First-principles data

PBE+D3(BJ) predicts that trigonal Hf1 S1 Se3 V1 [P3m1, No. 156] has a ΔHf of -1.1 eV atom⁻¹.
rev-vdW-DF2 predicts that hexagonal Se2 Te2 Ti1 W1 [P-6m2, No. 187] has a DOS within ~0.2 eV of EF of 0.525 states/eV per atom.
DFT (PBEsol) gives Hf2Ti5N7 [Immm] a mean atomic volume of 10 Å³/atom.
DFT (PBE) gives orthorhombic Cr2 Fe2 Ho1 Si2 [Pnnm, No. 58] a mean atomic volume of 14 Å³/atom.
DFT (PBE) predicts that theta-Al2O3 (+2% [001] uniaxial strain, lateral dimensions fixed) has an electron effective mass m* of 0.37 m_0.
DFT (r2SCAN) predicts that ScInN2 [Cmmm] has a ΔHf of -1.0 eV atom⁻¹.
DFT (r2SCAN) gives tetragonal LaOCl a wavenumber of the lowest-lying optical phonon at the Brillouin zone centre (negative if imaginary) of 115.0 cm-1, an average high-frequency dielectric constant of 4.038, a directionally averaged long-wavelength refractive index of 2.010 and a birefringence (ne − no) of -0.059.
DFT (PBE) predicts that trigonal ordered Mg0.1Cd0.1Hg0.8Se [P3m1, No. 156] has a calculated E_gap of 0.0 eV.
DFT (r2SCAN) predicts that In4SeS3 [P3m1] has an electron effective mass m* of 0.15 m_0.
DFT (PBE) predicts that monoclinic Al6 As3 P2 Sb1 [Cm, No. 8] (in the Ga6P2As3Sb lattice) (remark: doubtful) has a hole effective mass (harmonic mean over directions) of 0.289 m_0.
PBE+D3(BJ) predicts that tetragonal O2 Sn1 Zn1 [P4mm, No. 99] has a wavenumber of the lowest-lying optical phonon at the Brillouin zone centre (negative if imaginary) of 154.8 cm-1.
revPBE gives tetragonal O2 Si1 [I41/amd, No. 141] (+1.5% isotropic strain within the (100) plane) an E_strained − E_unstrained of 5.328 meV atom⁻¹ and an average in-plane stress (σxx + σyy)/2 (tensile > 0) of 6.325 GPa.
DFT (PBE) gives tetragonal Hg1 Na2 O2 [I4/mmm, No. 139] ([100]–[001] shear strain: +1.2%) a calculated E_gap of 1.7 eV.
rev-vdW-DF2 gives trigonal Br2 Ni1 [P-3m1, No. 164] (starting from the C2/m structure) (remark: doubtful: the cells may be in different spin or electronic states, so their differences needn't come from the stated change) an energy per atom referenced to the P42/mnm structure of -75.90 meV atom⁻¹.
PET-OMat-S (machine-learned potential) predicts that tetragonal Ca2 Co1 Mn1 O6 [P4/mmm, No. 123] has a modulus of rigidity (Hill average) of 68.44 GPa, a VRH Young's modulus of 174.6 GPa, an elastic constant C11 of 209.8 GPa, an elastic constant C12 of 96.48 GPa, an elastic constant C13 of 94.03 GPa and an elastic constant C33 of 182.7 GPa.
PBE0@PBE predicts that Li2BaSrH6 [P4/mmm] has a calculated E_gap of 3.6 eV.
PBE+D3(BJ) gives trigonal As1 Cl1 Mg2 [P3m1, No. 156] (+2.4% (0001) biaxial strain, out-of-plane dimension fixed) an E_strained − E_unstrained of 10.06 meV atom⁻¹ and an average in-plane stress (σxx + σyy)/2 (tensile > 0) of 2.778 GPa.
PW91 predicts that orthorhombic As2 Ga4 N1 P1 [Amm2, No. 38] (Imm2 ordered phase, 50% dissimilar pairs) (remark: doubtful: it includes the strain energy of another functional's geometry) has a ΔHf of -0.2 eV atom⁻¹.
DFT (r2SCAN) predicts that tetragonal Cu1 S1 [P42/mmc, No. 131] has a DOS within ~0.2 eV of EF of 0.386 states/eV per atom and an average Fermi velocity of 6.288 10⁵ m/s.
DFT (PBE) predicts that zinc-blende CdS has a crystallographic density Dx of 4.606 g/cm^3, a nearest-neighbor distance averaged over all atoms of 2.567 Å, a unit-cell parameter a of 5.928 Å and an average of the 4 shortest interatomic distances from the S site of 2.567 Å. As measured, CdS (F-43m) has a density of 4.82 g/cm³ (cubic) and a = 5.818 Å (β (cubic)).
MACE-MPA-0 (machine-learned potential) predicts that Ag3Zn3Ga2 [Amm2] has a ΔHf of 0.0 eV atom⁻¹.
HSEsol gives Ge5SSeTe3 [Cm] (+3% uniaxial strain along [010], other dimensions held) a calculated E_gap of 0.8 eV.
GLLB-SC gives rhombohedral B6 P1 [R-3m, No. 166] (+2% (10-10) biaxial strain, out-of-plane dimension fixed) a calculated E_gap of 3.5 eV. In experiments on unstrained B6 P1 (rhombohedral, R-3m), the band gap is 3.4 eV (298 K, indirect).
DFT (PBEsol) gives orthorhombic Ga4 Zn1 [Ccce, No. 68] a DOS within ~0.4 eV of EF of 0.353 states/eV per atom.
DFT (r2SCAN) gives cubic CaTiO3 a calculated E_gap of 2.3 eV. Measurements on CaTiO3 (Pnma) find a band gap of 3.5 eV (powder).
DFT (PBE) predicts that tetragonal As1 Ca4 O1 Sb1 [I4mm, No. 107] has a calculated E_gap of 1.1 eV.
LAK gives VNb2N3 [Immm] a magnetization M of 0.3 Bohr magnetons per atom.
DFT (PBEsol) gives AgCuIn4 [I422] (+2% uniaxial strain along [001]) a wavenumber of the lowest-lying optical phonon at the Brillouin zone centre (negative if imaginary) of 63.51 cm-1.
r2SCAN+rVV10 gives orthorhombic ordered Sr0.5Ca0.5TaO3 [Imm2, No. 44] a DOS within ~0.2 eV of EF of 0.271 states/eV per atom.
AM05 predicts that CaCd2 [I4/mmm] has a ΔHf of -0.3 eV atom⁻¹.
PBE+U predicts that orthorhombic F7 Mg1 Na2 Ni1 [Imma, No. 74] has a largest local magnetic moment (spin contribution) of 2.340 μ_B.
DFT (r2SCAN) gives hexagonal Sc1 Te1 [P63/mmc, No. 194] (uniaxial [0001] strain of +2%) an E_strained − E_unstrained of 1.709 meV atom⁻¹ and an axial stress under uniaxial loading (tensile positive) of 1.130 GPa.